Computed values

- amorphous InGaZnO4, Ga atom (bonded to 4 O; 3.97 Å from the defect) at an O vacancy (charge 0; the missing O was bonded to 2 In and 1 Ga; nearest metals In at 1.9 Å, In at 1.9 Å, Ga at 3.0 Å, In at 3.1 Å and Ga at 3.5 Å): LAK on r2SCAN geometries (remark: such values missed their lab check; a learned potential made the glass; the sign means little, as η is near 1) quadrupole coupling C_Q of ⁷¹Ga -14.7 MHz